MgZn (space group #51) by DFT-r2SCAN -> real part of the relative permittivity at 633 nm -32, imaginary relative permittivity (2nk) at 633 nm 21
La₂ZnIn₃ (space group #8) by DFT-r2SCAN -> total magnetic moment per atom 0.18 μB per atom
Cs₂Fe₂Br₇ (space group #8) by r²SCAN+U+rVV10 -> formation energy from the elements -1.20 eV atom⁻¹
Y₅PSe₅ (space group #12) by r²SCAN+rVV10 -> elastic stiffness C46 0.0 GPa
BaSrCa₂In₂ (space group #164) by DFT-r2SCAN -> CIELAB lightness L* 79, CIELAB a* (+ red, − green) 0.00, colour coordinate b* 17, C*_ab 17
C₁₃H₁₀N₂O₆S (space group #2) by r²SCAN+rVV10 -> density of states effective mass for electrons 6.8 m_e, effective density of states for electrons at T = 300 K 4.4e+20 cm⁻³, ΔE to next CB 0.15 eV, effective hole mass 43 m_e, hole density-of-states effective mass 15 m_e, 300 K effective density of valence-band states N_V 1.4e+21 cm⁻³
Yb₄Rh₇Sb₆ (space group #229) by DFT-r2SCAN -> ⟨V_Bader⟩(Yb) 14.9 Å³, ⟨V_Bader⟩(Rh) 19.5 Å³, ⟨V_Bader⟩(Sb) 22.5 Å³
RbNa₂PbF₈ (space group #10) by DFT-HSE06 -> max abs(m) in F atomic spheres 0.48 μ_B